First-principles data

| Compound | System | Theory | Remark | Internuclear distance of the fluorine-silicon bond [angstrom] | Adsorbate–surface F–Hf bond length [angstrom] | Vertical distance above the highest heavy atom of the adsorbate-free surface [angstrom] |
|---|---|---|---|---|---|---|
| amorphous HfO2 surface at a coverage of 6.7 F atoms per nm² | F atom (bonded to Si, and to Hf of the surface; one of 3 alike) of intact adsorbed SiF4, adsorbed at a surface density of 0.84 × 10¹⁴ per cm² | r²SCAN+rVV10 | one small patch, and a learned potential made the glass; the surface is metastable, as it has a lower form; a bond of the surface opens | 1.76 | 2.15 | -1.3 |